According to r²SCAN+rVV10+SOC, Mg₄Pd₆SnPb (C2/m) (remark: doubtful: it includes the strain energy of another functional's geometry) has an excess enthalpy over a mechanical mixture of P3̄m1 Mg₂Pd₃Sn and P3̄m1 Mg₂Pd₃Pb of -0.662 meV per atom.